Computed values

* AbA CaC AcA CbC stacking polytype of 4-layer WSe2, sites lettered from the bottom, anions in capitals: r²SCAN+rVV10 (remark: not checked against measurements) mean electrostatic potential at layer 2's atoms minus layer 1's (from the bottom) 53.8 mV, electron transfer upward from layer 1 to layer 2 -1.48 ×10¹² cm⁻², mean electrostatic potential at layer 3's atoms minus layer 2's (from the bottom) 0.0 mV, electron transfer upward from layer 2 to layer 3 0.00 ×10¹² cm⁻², mean electrostatic potential at layer 4's atoms minus layer 3's (from the bottom) -53.8 mV, electron transfer upward from layer 3 to layer 4 1.48 ×10¹² cm⁻²
* 5-layer stack of BN in Ab Ca Ab Ca Ab stacking, sites lettered from the bottom, anions in capitals: DFT-LDA (remark: not checked against measurements) mean electrostatic potential at layer 2's atoms minus layer 1's (from the bottom) -126.3 mV, mean electrostatic potential at layer 3's atoms minus layer 2's (from the bottom) 136.6 mV, mean electrostatic potential at layer 4's atoms minus layer 3's (from the bottom) -136.6 mV, mean electrostatic potential at layer 5's atoms minus layer 4's (from the bottom) 126.3 mV
* a 4-layer stack of WS2 in AbA BcB AbA BcB stacking, sites lettered from the bottom, anions in capitals: r²SCAN+rVV10 (remark: not checked against measurements) mean electrostatic potential at layer 2's atoms minus layer 1's (from the bottom) -46.1 mV, electron transfer upward from layer 1 to layer 2 1.62 ×10¹² cm⁻², mean electrostatic potential at layer 3's atoms minus layer 2's (from the bottom) 54.0 mV, electron transfer upward from layer 2 to layer 3 -1.73 ×10¹² cm⁻², mean electrostatic potential at layer 4's atoms minus layer 3's (from the bottom) -60.4 mV, electron transfer upward from layer 3 to layer 4 1.73 ×10¹² cm⁻²
* 5L-MoS2 (AbA BcB CaC AbA BcB), sites lettered from the bottom, anions in capitals: HSE06 on r²SCAN+rVV10 geometries (remark: not checked against measurements) mean electrostatic potential at layer 2's atoms minus layer 1's (from the bottom) -43.3 mV, mean electrostatic potential at layer 3's atoms minus layer 2's (from the bottom) -51.4 mV, mean electrostatic potential at layer 4's atoms minus layer 3's (from the bottom) -51.8 mV, mean electrostatic potential at layer 5's atoms minus layer 4's (from the bottom) -57.0 mV
* 3-layer stack of WSi2N4 in AbBcBbA BcCaCcB AbBcBbA stacking, sites lettered from the bottom, anions in capitals: HSE06 on r²SCAN+rVV10 geometries (remark: not checked against measurements) mean electrostatic potential at layer 2's atoms minus layer 1's (from the bottom) 128.4 mV, mean electrostatic potential at layer 3's atoms minus layer 2's (from the bottom) -128.4 mV
* 4L MoSe2 (AbA/BcB/CbC/AcA), sites lettered from the bottom, anions in capitals: rev-vdW-DF2 with spin-orbit coupling (remark: not checked against measurements) mean electrostatic potential at layer 2's atoms minus layer 1's (from the bottom) -43.0 mV, mean electrostatic potential at layer 3's atoms minus layer 2's (from the bottom) 0.0 mV, mean electrostatic potential at layer 4's atoms minus layer 3's (from the bottom) 43.0 mV
* a stack of α-In2Se3 (fourfold side down), α-In2Se3 (fourfold side up) and α-In2Se3 (fourfold side down) (bottom to top) in AbBcA BcAaB AbBcA stacking, sites lettered from the bottom, anions in capitals: rev-vdW-DF2 with spin-orbit coupling (remark: not checked against measurements) mean electrostatic potential at layer 2's atoms minus layer 1's (from the bottom) 3.9 mV, mean electrostatic potential at layer 3's atoms minus layer 2's (from the bottom) -22.4 mV